Q: What does N12 give for BaMgAg₂As₂O₈ (P3̄)?
A: The mean atomic volume is 13.4 Å3/atom.

Task: estimate the r2SCAN result for SrMgSi (Pnma) (+1% uniaxial strain along [100]).
Answer: energy difference ΔE with respect to the unstrained lattice 0.734 meV atom⁻¹ and uniaxial stress σ (positive in tension) 0.957 GPa

Task: estimate the PBEsol result for ScSnN₂ (P4/mmm).
Answer: θD from the mean sound velocity 522.4 K

Q: What does optB88-vdW give for Ni₄Au₂CuAgPb₈ (C2/m) (at 2 GPa)?
A: The theoretical band gap Eg is 0.00 eV.